First-principles data

| crystal | space group | method | result |
|---|---|---|---|
| Zr$_{4}$CN$_{3}$ | Pm$\bar{3}$m, cubic | DFT (PBE) | density of states within about 0.2 eV of the Fermi level 0.291 states/eV per atom |
| antifluorite diiridium phosphide | - | DFT (PBEsol) | resistivity at 300 K 4.3 μΩ cm |